According to PBEsol, the band of the O-H stretch of OH bonded to Hf (the 2nd highest in wavenumber of 3 such; one mode per cell) at the reacting site before the step Hf-O-H* + ZnEt2 → Hf-O-ZnEt* + C2H6 (earlier: HfCl4 binds at O-H and loses Cl as HCl, then H2O replaces the grafted group's Cl with OH, releasing HCl (three times)) on α-cristobalite SiO2(101) slab bearing 4.9 single silanols (≡Si-OH) per square nanometer of surface (1.6 nm² surface cell) (remark: not checked against measurements; rough, from few k-points) has an infrared intensity (per cell, summed over both in-plane directions) of 140 km/mol.